Calculated properties

With transition-state theory on RPBE//r²SCAN+rVV10, we obtain for the reaction Ga(CH3)3(g) + H* → Ga(CH3)2* + CH4(g) (exchange with a surface group; the molecule's C atom bonds to the surface group's H atom, and the rest of the molecule stays on the surface) at a surface N adatom on InN(0001)-(2×2):H with N adatoms (in-plane supercell area 1.30 nm²) (remark: not checked against measurements) a log rate (base 10, s⁻¹ per free site) with the gas at 1 Torr as the initial state, at 400 °C of -4.6, a log rate (base 10, s⁻¹ per free site) with the gas at 1 Torr as the initial state, at 550 °C of -3.5, a log rate (base 10, s⁻¹ per free site) with the gas at 1 Torr as the initial state, at 700 °C of -2.8, a log10 of the rate constant in s⁻¹ from an intermediate at 400 °C of 1.0, a log10 of the rate constant in s⁻¹ from an intermediate at 550 °C of 3.2 and a log10 of the rate constant in s⁻¹ from an intermediate at 700 °C of 4.8. Calculations on the reaction O-GaMe2* + AcOH → O-GaMe(OAc)* + CH4 (co-reactant's ligand exchange; following O-H* + GaMe3 → O-GaMe2* + CH4; the grafted Ga is bonded to one O and one OH of the surface) on α-cristobalite SiO2(101) surface with 4.9 single silanol groups/nm² (A_cell = 1.63 nm²) with transition-state theory on HSE06-D3(BJ)//r²SCAN+rVV10 with a CCSD(T) cluster correction (remark: r2SCAN+rVV10 missed its lab check on barriers) yield a lg(r/s⁻¹) per vacant site for reaction from the gas phase at 100 °C and 1 Torr of 1.8, a lg(r/s⁻¹) per vacant site for reaction from the gas phase at 200 °C and 1 Torr of 1.5, a lg(r/s⁻¹) per vacant site for reaction from the gas phase at 300 °C and 1 Torr of 1.3, a lg(r/s⁻¹) per vacant site for reaction from the gas phase at 400 °C and 1 Torr of 1.2, a log10 of the first-order rate constant in s⁻¹ for barrier crossing from the adsorbed state at 100 °C of 1.9 and a log10 of the first-order rate constant in s⁻¹ for barrier crossing from the adsorbed state at 200 °C of 4.2. With transition-state theory on HSE06-D3(BJ)//r²SCAN+rVV10 with a CCSD(T) cluster correction, we obtain for the reaction Si-H* + BMe3 → Si-BMe2* + CH4 (ligand exchange on a hydrogen-ended surface) on H-saturated Si(100)-2×1 (two H per dimer, one on each Si) (A_cell = 1.18 nm²) (remark: not checked against measurements) a lg(r/s⁻¹) per vacant site for reaction from the gas phase at 100 °C and 1 Torr of -12.2, a lg(r/s⁻¹) per vacant site for reaction from the gas phase at 200 °C and 1 Torr of -9.6, a lg(r/s⁻¹) per vacant site for reaction from the gas phase at 300 °C and 1 Torr of -7.9, a lg(r/s⁻¹) per vacant site for reaction from the gas phase at 400 °C and 1 Torr of -6.7, a log10 of the first-order rate constant in s⁻¹ for barrier crossing from the adsorbed state at 100 °C of -5.5 and a log10 of the first-order rate constant in s⁻¹ for barrier crossing from the adsorbed state at 200 °C of -2.1. With transition-state theory on rev-vdW-DF2//r²SCAN+rVV10, we obtain for the etch step (*Ge)GeCl3 + H2O(g) → *GeH + GeCl3(OH)(g) (H2O breaking the last Ge-Ge back bond) on Ge(111), with one H on each top Ge atom (1.25 nm² cell) (remark: r2SCAN+rVV10 missed its lab check on barriers) a log10 of the rate of passage through the TS in s⁻¹ per free site from the gas-phase reactant at 1 Torr and 25 °C of -28.6, a log10 of the rate of passage through the TS in s⁻¹ per free site from the gas-phase reactant at 1 Torr and 250 °C of -15.3, a log10 of the rate of passage through the TS in s⁻¹ per free site from the gas-phase reactant at 1 Torr and 600 °C of -8.1, a base-10 logarithm of the first-order rate constant in s⁻¹ for reaction of the adsorbed reactant at 25 °C of -23.1 and a base-10 logarithm of the first-order rate constant in s⁻¹ for reaction of the adsorbed reactant at 250 °C of -8.6. With transition-state theory on RPBE//r²SCAN+rVV10, we obtain for the reaction O-H* + Si3H8 → O-SiH2(SiH3)* + SiH4 (first ligand exchange) on hydroxylated monoclinic HfO2(-111), with 2.3 terminal OH and 2.3 bridging OH per nm² (1.31 nm² cell) (remark: r2SCAN+rVV10 missed its lab check on barriers) a lg(r/s⁻¹) per vacant site for reaction from the gas phase at 100 °C and 1 Torr of -17.8, a lg(r/s⁻¹) per vacant site for reaction from the gas phase at 200 °C and 1 Torr of -14.0, a lg(r/s⁻¹) per vacant site for reaction from the gas phase at 300 °C and 1 Torr of -11.6 and a lg(r/s⁻¹) per vacant site for reaction from the gas phase at 400 °C and 1 Torr of -9.9. Calculations on the reaction As(CH3)3(g) → As(CH3)2* + CH3* (dissociative adsorption; As(CH3)2 goes to the As atom and CH3 to the Al atom) at two bonded surface atoms (bare Al and bare As) on bare AlAs(110) (A_cell = 1.36 nm²) with transition-state theory on rev-vdW-DF2//r²SCAN+rVV10 (remark: r2SCAN+rVV10 missed its lab check on barriers) yield a lg(r/s⁻¹) per vacant site for reaction from the gas phase at 400 °C and 1 Torr of -4.1, a lg(r/s⁻¹) per vacant site for reaction from the gas phase at 550 °C and 1 Torr of -3.0, a lg(r/s⁻¹) per vacant site for reaction from the gas phase at 700 °C and 1 Torr of -2.3, a log10 of the first-order rate constant in s⁻¹ for barrier crossing from the adsorbed state at 400 °C of -0.1, a log10 of the first-order rate constant in s⁻¹ for barrier crossing from the adsorbed state at 550 °C of 2.3 and a log10 of the first-order rate constant in s⁻¹ for barrier crossing from the adsorbed state at 700 °C of 4.0. With transition-state theory on rev-vdW-DF2//r²SCAN+rVV10, we obtain for the reaction N-H* + AlMe2Cl → N-AlMe2* + HCl (first ligand exchange) on β-Si3N4(0001) surface with 6.0 NH2/nm² and 6.0 NH/nm² (A_cell = 1.50 nm²) (remark: r2SCAN+rVV10 missed its lab check on barriers; the products lie above the transition state; the saddle may be that of another motion) a lg(r/s⁻¹) per vacant site for reaction from the gas phase at 400 °C and 1 Torr of -0.3, a log10 of the first-order rate constant in s⁻¹ for barrier crossing from the adsorbed state at 100 °C of -8.4, a log10 of the first-order rate constant in s⁻¹ for barrier crossing from the adsorbed state at 200 °C of -3.8, a log10 of the first-order rate constant in s⁻¹ for barrier crossing from the adsorbed state at 300 °C of -0.7 and a log10 of the first-order rate constant in s⁻¹ for barrier crossing from the adsorbed state at 400 °C of 1.4. Calculations on the reaction O-AlMeCl* + H2O2 → O-AlCl(OMe)* + H2O (oxidant's insertion; following O-H* + AlMe2Cl → O-AlMeCl* + CH4; the grafted Al is bonded to one O and two OH of the surface) on (0001) surface of α-Al2O3, hydroxylated with 15.3 bridging OH per nm² (A_cell = 1.37 nm²) with transition-state theory on r²SCAN+rVV10 (remark: not checked against measurements; a structure isn't fully relaxed) yield a lg(r/s⁻¹) per vacant site for reaction from the gas phase at 100 °C and 1 Torr of 4.9, a lg(r/s⁻¹) per vacant site for reaction from the gas phase at 200 °C and 1 Torr of 3.9, a lg(r/s⁻¹) per vacant site for reaction from the gas phase at 300 °C and 1 Torr of 3.4, a lg(r/s⁻¹) per vacant site for reaction from the gas phase at 400 °C and 1 Torr of 3.0, a log10 of the first-order rate constant in s⁻¹ for barrier crossing from the adsorbed state at 100 °C of 6.1 and a log10 of the first-order rate constant in s⁻¹ for barrier crossing from the adsorbed state at 200 °C of 7.5.